First-principles data

SCAN+rVV10 gives Sr3BaS4 (Cmmm) (remark: doubtful) a CBM effective mass of 0.42 m₀.

DFT-HSE06 predicts that GeIn2O6Si (P31m) has a theoretical band gap of 3.13 eV.

PET-OMAD-S (machine-learned potential) predicts that scandium indium aluminum nitride (Sc2InAl3N6) (P-3m1) has a frequency of the lowest Γ-point optical mode (negative values denote imaginary frequencies) of 91.77 1/cm, an orientation-averaged phonon thermal conductivity at 300 K of 12.06 W m⁻¹ K⁻¹, a κ_lat ⊥ c at 300 K of 12.93 W m⁻¹ K⁻¹, a κ_ph ∥ c at 300 K of 10.33 W m⁻¹ K⁻¹ and a mean κ_lat of the monoisotopic crystal at T = 300 K of 12.07 W m⁻¹ K⁻¹.

TASK predicts that cerium palladium zinc oxide (Ce2PdZnO6) (R-3) has a magnetic moment of 0.20 μB per atom.

HSE06+D3(BJ) predicts that Hf2Se3Te3Ti (P3m1) has a K_0 of 39 GPa.

DFT-PBEsol predicts that FrOsF6 (R-3m) has an E_f of -2.16 eV atom⁻¹.

DFT-HSE06 gives SrSiF6 (Fm-3m) a theoretical band gap of 9.35 eV.

Stillinger-Weber (force field) predicts that Cd4SeTe3 (P3m1) has an atomic volume of 32.3 Å³ per atom.

MS-PBEl gives AlAu4Ba2GaGe2 (C222) (remark: doubtful: it includes the strain energy of another functional's geometry) an E_f of -0.61 eV atom⁻¹.

PET-OMat-S (machine-learned potential) predicts that SrTe3 (P4/mbm) (remark: without LO-TO splitting) has a highest-frequency Γ mode without LO–TO splitting of 144 1/cm.

LAK predicts that tantalum nickel silicide (TaNiSi) (F-43m) has an atomic volume of 15.3 Å³ per atom.

rVV10 predicts that MgZnPb2Br8 (C2/m) (-1.5% uniaxial strain along [010]) has an atomic volume of 30.6 Å³ per atom.

DFT-PBEsol predicts that BrCl3K4 (Imm2) has an average ε_∞ of 2.108 and a direction-averaged n(0) of 1.452.

LMBJ gives Al4As2InSb3 (Cm) (remark: doubtful) a harmonic mean of the directional hole effective masses of 0.246 m₀.

PET-OMAD-S (machine-learned potential) predicts that 211 MAX phase AlCTa2 has an atomic volume of 14.1 Å³ per atom.

r2SCAN+rVV10 gives NiAu2Zn intermetallic (I-4m2) an electronic density of states near the Fermi level (within about 0.2 eV) of 0.352 states/eV per atom and a mean Fermi velocity ⟨v_F⟩ of 7.538 10⁵ m/s.